Relaxed structures from a DFT study of Ti on Si's site at the C core of the 30° Shockley partial in SiC (F-43m)

They can include metastable forms and reference structures, such as a clean host or a free molecule. Learned potentials proposed many of the starting structures, and made any amorphous part.

The defect in the dipole's cell (C288Si287Ti, charge +2), relaxed in r2SCAN:
576
Lattice="16.4965 -15.1155 0.7512 15.6266 15.1155 -0.6638 0 0 12.3218" pbc="T T T"
C 9.616 7.238 -0.271
Si 20.337 5.355 -0.161
C 20.323 7.228 -0.17
Si 11.408 7.854 -0.19
Si 22.092 7.862 -0.226
C 11.422 9.753 -0.175
Si 13.281 2.824 -0.081
Si 18.615 2.835 -0.066
C 13.227 4.711 -0.138
C 18.575 4.716 -0.116
Si 15.005 5.338 -0.117
C 14.987 7.225 -0.133
Si 16.766 7.852 -0.129
C 16.769 9.737 -0.109
Si 13.22 10.369 -0.115
Si 18.547 10.361 -0.126
C 18.564 12.244 -0.077
Si 16.943 0.314 0.049
C 16.86 2.198 -0.042
C 13.262 12.265 -0.049
Si 15.066 12.896 -0.028
Si 15.27 -2.204 0.145
C 9.982 -0.375 0.132
C 15.185 -0.319 0.064
Si 11.674 0.296 0.054
C 13.506 -2.835 0.172
Si 9.994 -2.258 0.236
Si 20.643 -2.197 0.195
C 22.519 -5.333 0.321
C 24.324 -2.761 0.343
Si 8.253 -4.812 0.365
Si 24.312 -4.697 0.39
C 8.273 -2.991 0.361
C 6.464 -5.393 0.453
Si 4.702 -2.241 0.548
Si 26.156 -2.21 0.615
C 4.726 -0.352 0.661
Si 3.041 0.313 0.736
C 31.673 -0.322 0.834
C 26.323 -0.302 0.86
Si 29.927 0.322 0.877
C 3.211 2.205 0.906
Si 5.027 2.814 0.95
C 5.094 4.709 1.045
Si 26.555 2.913 1.112
Si 24.766 0.517 1.192
C 26.549 4.768 1.158
Si 6.903 5.32 1.185
Si 8.708 7.864 1.242
C 7.375 -0.498 1.268
C 24.781 2.311 1.259
C 10.532 4.696 1.332
Si 22.994 5.389 1.291
C 22.987 7.25 1.298
C 8.89 2.084 1.432
Si 10.605 2.797 1.418
Si 21.259 2.861 1.415
C 15.906 4.712 1.432
C 21.238 4.733 1.373
Si 12.317 5.332 1.385
Si 17.676 5.343 1.422
C 12.305 7.227 1.364
C 17.658 7.225 1.408
Si 14.093 7.851 1.404
Si 19.431 7.854 1.38
C 14.104 9.743 1.425
C 19.43 9.731 1.396
Si 15.892 10.368 1.441
C 14.19 2.195 1.485
C 19.52 2.206 1.481
Si 15.954 2.827 1.484
C 15.929 12.259 1.499
Si 17.718 12.892 1.49
C 12.533 -0.327 1.632
C 17.862 -0.317 1.603
C 23.209 -0.283 1.609
Si 9.03 0.24 1.615
Si 14.286 0.31 1.595
Si 19.61 0.326 1.581
C 14.397 -12.901 1.679
Si 16.186 -12.269 1.66
C 16.229 -10.38 1.722
Si 18.019 -9.754 1.734
Si 16.223 -4.718 1.741
C 16.181 -2.832 1.696
Si 12.613 -2.211 1.714
Si 17.948 -2.203 1.695
Si 12.7 -9.728 1.769
C 12.692 -7.854 1.792
C 18.032 -7.862 1.761
Si 14.469 -7.227 1.762
Si 19.821 -7.24 1.798
C 14.449 -5.345 1.754
C 19.816 -5.343 1.784
Si 10.891 -4.735 1.817
Si 21.601 -4.717 1.835
C 10.86 -2.858 1.788
C 21.577 -2.813 1.778
Si 7.36 -2.303 1.843
Si 23.363 -2.187 1.821
C 23.411 -7.881 1.923
Si 9.137 -7.243 1.894
C 9.126 -5.38 1.908
C 25.216 -5.333 1.967
Si 5.576 -4.764 2.008
C 5.591 -2.896 2.036
Si 27.022 -4.735 2.103
Si 5.797 0.266 2.108
C 27.052 -2.827 2.168
Si 28.875 -2.22 2.246
C 2.18 -0.328 2.27
Si 0.438 0.316 2.315
C 28.989 -0.317 2.391
Si 27.275 0.364 2.46
C 6 2.15 2.473
C 27.376 2.239 2.631
Si 25.667 5.389 2.724
Si 7.844 2.728 2.802
Si 23.871 2.924 2.825
C 7.818 4.654 2.763
C 23.89 4.769 2.814
Si 9.611 5.312 2.842
C 9.608 7.224 2.809
C 13.226 4.708 2.944
Si 20.337 5.357 2.92
C 14.988 7.225 2.948
C 20.324 7.232 2.909
Si 11.402 7.85 2.889
Si 22.094 7.869 2.852
C 11.415 9.754 2.905
C 11.518 2.181 2.997
C 16.861 2.198 3.037
C 22.158 2.233 2.96
Si 13.284 2.819 3.01
Si 18.615 2.836 3.013
C 18.576 4.717 2.963
Si 15.004 5.337 2.964
Si 16.768 7.853 2.952
C 16.776 9.741 2.971
Si 13.215 10.369 2.965
Si 18.558 10.368 2.953
C 13.25 12.266 3.029
C 18.599 12.258 3.001
C 15.199 -0.321 3.141
C 20.522 -0.31 3.148
Si 16.949 0.313 3.125
Si 22.237 0.37 3.091
Si 15.054 12.895 3.051
C 17.049 -12.905 3.191
Si 13.54 -12.253 3.238
Si 18.847 -12.276 3.204
Si 15.275 -2.206 3.225
C 9.811 -0.367 3.246
Si 11.599 0.297 3.153
C 13.566 -10.372 3.295
C 18.901 -10.385 3.275
Si 20.7 -9.767 3.329
Si 15.35 -9.743 3.272
C 15.355 -7.858 3.298
Si 11.805 -7.233 3.346
Si 17.137 -7.233 3.298
C 11.788 -5.36 3.342
C 17.123 -5.345 3.289
Si 13.555 -4.722 3.296
Si 18.903 -4.721 3.308
C 13.516 -2.841 3.253
C 18.864 -2.829 3.259
Si 9.953 -2.232 3.328
Si 20.636 -2.201 3.28
C 10.032 -7.869 3.405
C 20.718 -7.868 3.352
Si 22.512 -7.247 3.434
C 22.517 -5.334 3.405
C 24.317 -2.769 3.43
C 6.457 -5.377 3.533
Si 8.219 -4.735 3.453
Si 24.31 -4.704 3.475
C 8.182 -2.821 3.455
Si 4.768 -2.244 3.62
Si 26.146 -2.211 3.701
C 4.946 -0.349 3.709
Si 3.145 0.302 3.796
C 26.294 -0.297 3.939
C 31.636 -0.323 3.911
Si 29.896 0.325 3.96
C 3.26 2.197 3.971
Si 5.077 2.809 4.029
C 5.104 4.707 4.12
Si 26.546 2.914 4.207
C 26.544 4.768 4.244
Si 6.907 5.31 4.261
Si 8.707 7.861 4.322
Si 24.751 0.52 4.365
C 8.761 2.12 4.443
C 24.77 2.313 4.353
C 10.521 4.689 4.415
Si 22.99 5.39 4.372
C 12.301 7.223 4.443
C 22.986 7.25 4.37
Si 10.564 2.791 4.486
Si 21.251 2.86 4.505
C 15.907 4.711 4.513
C 21.234 4.732 4.452
Si 12.312 5.327 4.465
Si 17.676 5.342 4.503
C 17.658 7.223 4.489
Si 14.091 7.849 4.483
Si 19.43 7.852 4.461
C 14.103 9.742 4.502
C 19.428 9.729 4.48
Si 15.892 10.368 4.519
C 14.196 2.194 4.568
C 19.512 2.205 4.56
Si 15.958 2.827 4.566
C 15.93 12.26 4.571
Si 17.721 12.895 4.559
Si 16.178 -12.267 4.74
C 12.543 -0.331 4.684
C 17.846 -0.319 4.681
C 23.182 -0.287 4.684
Si 14.291 0.308 4.659
Si 19.589 0.323 4.664
C 14.385 -12.899 4.76
C 16.225 -10.379 4.803
Si 18.015 -9.751 4.814
C 18.029 -7.861 4.842
Si 14.467 -7.228 4.844
C 14.447 -5.346 4.837
Si 16.22 -4.719 4.823
C 10.862 -2.865 4.847
C 16.176 -2.834 4.778
Si 12.615 -2.215 4.783
Si 17.941 -2.205 4.777
Si 8.937 0.254 4.839
Si 12.696 -9.728 4.854
C 12.69 -7.855 4.876
Si 19.818 -7.24 4.879
C 19.813 -5.344 4.865
Si 10.892 -4.74 4.887
Si 21.598 -4.717 4.918
C 21.57 -2.815 4.861
Si 23.354 -2.186 4.909
C 23.415 -7.891 4.997
Si 9.137 -7.247 4.955
C 9.127 -5.385 4.954
C 25.215 -5.336 5.049
Si 5.573 -4.768 5.098
C 5.577 -2.902 5.146
Si 7.338 -2.298 5.104
Si 27.018 -4.731 5.186
C 27.044 -2.818 5.254
Si 28.868 -2.217 5.328
C 2.192 -0.324 5.307
Si 0.443 0.316 5.365
Si 5.722 0.289 5.361
C 28.971 -0.315 5.477
Si 27.248 0.365 5.587
C 5.955 2.177 5.588
C 7.342 -0.491 5.685
C 27.368 2.24 5.719
C 7.807 4.67 5.846
Si 25.657 5.397 5.81
Si 7.798 2.756 5.881
Si 23.864 2.932 5.924
C 23.879 4.783 5.891
Si 9.605 5.316 5.925
C 9.607 7.227 5.89
Si 22.092 7.861 5.931
C 22.148 2.227 6.036
C 13.225 4.71 6.024
C 18.575 4.715 6.044
Si 15.004 5.337 6.044
Si 20.337 5.354 6.002
C 14.986 7.225 6.028
C 20.323 7.227 5.99
Si 11.402 7.851 5.969
Si 16.766 7.851 6.032
C 11.418 9.754 5.982
Si 13.217 10.369 6.043
Si 18.547 10.362 6.033
C 11.505 2.183 6.062
C 16.86 2.196 6.12
Si 13.277 2.824 6.082
Si 18.614 2.834 6.097
C 16.77 9.737 6.051
C 18.566 12.247 6.081
C 13.258 12.266 6.104
Si 15.063 12.896 6.127
C 15.183 -0.321 6.225
C 20.49 -0.308 6.213
Si 11.673 0.298 6.217
Si 16.94 0.311 6.208
Si 22.214 0.351 6.173
C 17.056 -12.905 6.259
Si 13.53 -12.255 6.322
Si 18.859 -12.276 6.271
C 18.903 -10.385 6.347
C 13.506 -2.837 6.335
C 18.856 -2.833 6.338
Si 15.268 -2.206 6.306
C 9.979 -0.364 6.294
C 13.563 -10.373 6.376
Si 20.702 -9.77 6.405
Si 15.347 -9.744 6.353
C 15.354 -7.86 6.378
C 20.719 -7.871 6.43
Si 11.8 -7.227 6.429
Si 17.135 -7.233 6.379
C 11.779 -5.352 6.425
C 17.121 -5.347 6.37
Si 13.549 -4.719 6.378
Si 18.9 -4.722 6.389
Si 9.991 -2.253 6.399
Si 20.624 -2.197 6.359
C 10.023 -7.852 6.488
Si 22.513 -7.25 6.51
C 22.517 -5.337 6.483
Si 8.254 -4.814 6.527
C 8.275 -2.995 6.524
C 24.315 -2.768 6.509
C 6.465 -5.394 6.61
Si 24.31 -4.699 6.556
Si 4.705 -2.235 6.703
Si 26.142 -2.184 6.797
C 4.73 -0.339 6.809
Si 3.043 0.318 6.89
C 31.665 -0.322 6.98
Si 29.918 0.323 7.033
C 26.28 -0.279 7.071
C 3.227 2.21 7.057
Si 5.051 2.819 7.118
C 5.094 4.713 7.208
Si 26.521 2.91 7.294
C 26.543 4.771 7.324
Si 6.9 5.318 7.344
C 7.366 -0.502 7.423
C 24.747 2.353 7.422
Si 8.706 7.865 7.403
C 8.781 2.147 7.489
C 10.525 4.7 7.493
C 21.236 4.733 7.534
Si 12.314 5.332 7.545
Si 22.99 5.399 7.454
C 12.303 7.226 7.523
C 22.985 7.258 7.456
Si 19.431 7.854 7.54
C 14.188 2.195 7.646
C 19.516 2.205 7.644
Si 10.566 2.808 7.559
Si 15.954 2.826 7.646
Si 21.259 2.857 7.584
C 15.907 4.711 7.593
Si 17.677 5.342 7.584
C 17.658 7.224 7.569
Si 14.091 7.851 7.563
C 14.102 9.743 7.583
C 19.43 9.731 7.556
Si 15.891 10.368 7.6
Si 17.717 12.893 7.646
C 23.086 -0.31 7.692
Si 8.998 0.271 7.745
Si 19.591 0.322 7.741
Si 24.718 0.536 7.748
C 15.927 12.26 7.656
C 14.39 -12.901 7.834
Si 16.179 -12.269 7.814
C 12.531 -0.325 7.794
C 17.847 -0.32 7.764
Si 14.286 0.31 7.758
C 16.226 -10.381 7.88
Si 18.015 -9.753 7.892
Si 12.693 -9.729 7.934
C 18.029 -7.863 7.92
Si 14.467 -7.228 7.924
C 14.448 -5.347 7.916
C 19.809 -5.347 7.944
Si 16.221 -4.72 7.903
C 10.858 -2.852 7.95
C 16.176 -2.835 7.858
C 21.556 -2.824 7.936
Si 12.613 -2.209 7.876
Si 17.941 -2.206 7.857
C 12.691 -7.855 7.955
Si 19.817 -7.24 7.957
Si 10.89 -4.732 7.98
Si 21.593 -4.718 7.995
Si 7.358 -2.303 8.003
Si 23.329 -2.171 7.966
C 23.412 -7.886 8.078
Si 9.137 -7.241 8.056
C 9.126 -5.377 8.07
C 25.218 -5.333 8.128
Si 5.576 -4.764 8.166
C 5.588 -2.895 8.193
Si 27.023 -4.732 8.264
C 27.06 -2.829 8.329
Si 5.789 0.272 8.267
Si 28.882 -2.218 8.405
C 2.178 -0.328 8.419
C 29.022 -0.32 8.549
Si 0.435 0.317 8.466
Si 27.301 0.336 8.635
C 5.973 2.152 8.65
C 27.375 2.23 8.792
Si 7.799 2.753 8.943
C 7.808 4.669 8.921
Si 25.662 5.397 8.889
Si 23.885 2.961 8.993
C 23.878 4.805 8.979
Si 9.606 5.317 9.004
C 9.607 7.227 8.97
Si 11.403 7.85 9.05
Si 22.094 7.872 9.014
C 11.492 2.186 9.14
C 22.166 2.229 9.12
C 13.224 4.709 9.103
C 18.577 4.717 9.125
Si 15.004 5.337 9.124
Si 20.339 5.357 9.081
C 14.987 7.226 9.108
C 20.325 7.233 9.071
Si 16.768 7.853 9.112
C 16.775 9.741 9.132
C 11.419 9.751 9.063
Si 13.216 10.368 9.125
Si 18.556 10.367 9.114
Si 22.22 0.342 9.236
C 16.862 2.198 9.2
Si 13.272 2.82 9.162
Si 18.617 2.836 9.176
C 13.257 12.264 9.189
C 18.594 12.256 9.16
Si 15.058 12.896 9.211
C 17.041 -12.904 9.339
Si 18.834 -12.273 9.347
C 15.2 -0.321 9.305
C 20.495 -0.31 9.308
Si 11.589 0.305 9.308
Si 16.949 0.313 9.29
Si 13.532 -12.257 9.398
C 18.897 -10.381 9.43
Si 15.349 -9.745 9.432
C 13.516 -2.84 9.414
C 18.858 -2.832 9.42
Si 15.276 -2.206 9.387
Si 20.627 -2.199 9.439
C 9.792 -0.34 9.392
C 13.566 -10.373 9.455
Si 20.696 -9.762 9.487
C 15.355 -7.86 9.458
C 20.717 -7.863 9.51
Si 11.805 -7.229 9.508
Si 17.137 -7.234 9.459
C 11.789 -5.356 9.503
C 17.122 -5.346 9.451
Si 13.555 -4.721 9.457
Si 18.901 -4.722 9.469
Si 9.945 -2.218 9.483
C 10.033 -7.861 9.568
Si 22.512 -7.239 9.588
C 22.519 -5.326 9.56
Si 8.218 -4.73 9.614
Si 24.315 -4.687 9.63
C 8.179 -2.814 9.616
C 24.33 -2.748 9.579
C 6.457 -5.373 9.694
Si 4.761 -2.248 9.777
Si 26.178 -2.193 9.871
C 4.93 -0.36 9.861
Si 3.13 0.303 9.95
C 31.654 -0.323 10.071
Si 29.917 0.321 10.12
Si 24.784 0.533 10.132
C 3.215 2.199 10.112
C 26.423 -0.316 10.17
Si 5.02 2.805 10.17
C 5.093 4.709 10.276
Si 26.546 2.916 10.368
C 26.554 4.776 10.404
Si 6.897 5.326 10.414
C 8.779 2.127 10.549
C 24.788 2.347 10.506
Si 22.991 5.4 10.536
C 22.985 7.258 10.538
Si 8.706 7.867 10.482
Si 10.565 2.804 10.648
C 10.525 4.698 10.574
C 21.237 4.734 10.615
Si 12.315 5.331 10.625
C 12.304 7.226 10.604
C 17.658 7.224 10.649
Si 14.092 7.85 10.644
Si 19.43 7.853 10.622
C 19.428 9.73 10.641
C 14.191 2.195 10.722
C 19.52 2.207 10.725
Si 15.955 2.827 10.725
Si 21.263 2.86 10.656
C 15.907 4.712 10.673
Si 17.677 5.343 10.663
C 14.104 9.743 10.664
Si 15.892 10.369 10.681
C 15.93 12.26 10.734
Si 17.72 12.894 10.721
C 12.539 -0.329 10.84
C 23.217 -0.269 10.808
Si 14.289 0.31 10.819
Si 19.6 0.325 10.827
C 14.392 -12.9 10.916
Si 16.179 -12.267 10.897
C 16.179 -2.832 10.941
Si 12.614 -2.212 10.941
Si 17.945 -2.204 10.94
C 17.854 -0.317 10.853
C 16.227 -10.379 10.962
Si 18.016 -9.75 10.973
Si 12.7 -9.725 11.013
C 12.695 -7.851 11.037
C 18.031 -7.86 11.002
Si 14.47 -7.226 11.005
Si 19.82 -7.237 11.039
C 14.45 -5.345 10.998
C 19.816 -5.341 11.025
Si 10.892 -4.736 11.045
Si 16.223 -4.718 10.984
C 10.86 -2.859 11.002
C 21.579 -2.809 11.015
Si 23.364 -2.155 11.047
Si 8.937 0.258 11.012
C 23.408 -7.876 11.149
Si 9.137 -7.242 11.116
C 9.127 -5.38 11.115
Si 21.603 -4.71 11.074
C 25.217 -5.33 11.206
Si 5.573 -4.766 11.26
Si 27.025 -4.738 11.346
C 5.575 -2.898 11.308
Si 7.335 -2.288 11.266
C 27.063 -2.839 11.417
Si 28.884 -2.217 11.492
C 2.193 -0.325 11.472
Si 0.445 0.315 11.531
Si 5.681 0.275 11.513
C 29.022 -0.319 11.65
Si 27.301 0.345 11.697
C 5.799 2.137 11.702
C 7.33 -0.469 11.86
C 27.389 2.231 11.872
Si 23.893 2.93 12.043
C 7.813 4.75 11.985
Si 25.664 5.401 11.964
Ti 7.74 2.709 12.115
C 23.889 4.781 12.057
Si 9.613 5.327 12.083
C 11.513 2.182 12.219
C 22.17 2.24 12.199
Si 22.262 0.373 12.292
C 17.051 -12.905 12.422
Si 18.848 -12.278 12.43
C 20.537 -0.305 12.388
Si 13.542 -12.256 12.479
C 13.57 -10.372 12.536
C 18.902 -10.386 12.509
Si 15.352 -9.744 12.514
C 15.358 -7.859 12.539
Si 17.139 -7.232 12.54
C 17.126 -5.344 12.531
Si 13.551 -4.718 12.537
Si 18.906 -4.719 12.549
C 18.869 -2.827 12.5
Si 20.7 -9.77 12.563
C 20.72 -7.869 12.591
C 10.026 -7.849 12.648
Si 11.802 -7.225 12.587
C 11.78 -5.35 12.584
Si 22.513 -7.246 12.67
